monoclinic NiGa2S4 (space group C2/m), neutral Ga interstitial (Ga_{i}), relative to the pure elements, supercell of 28 atoms by PBEsol (remark: doubtful: it includes the strain energy of another functional's geometry) => formation energy 0.4 eV
trigonal GaAlN2 (space group P3m1), neutral Ga vacancy (VGa) (site 2 of 2), relative to the pure elements, supercell of 32 atoms by SCAN (remark: doubtful: it includes the strain energy of another functional's geometry) => formation energy 7.1 eV